Simulation summary

Calculations on the Ge-N pair (Ge_Si–N_O) in alpha-quartz SiO2 (space group P3221) (defect charge 0, C1 point symmetry) with r²SCAN yield a d(N–Si) at the defect of 1.718 angstrom and a total magnetic moment (spin contribution) of 1 μ_B.

With r²SCAN+rVV10, we obtain for a surface N atom (bonded to 3 Si; 1.7 Å below the surface's top heavy atom; one of 3 alike) of β-Si3N4(0001) with 6.0 Cl and 6.0 NH per nm² a d(N–Si) of 1.71 angstrom.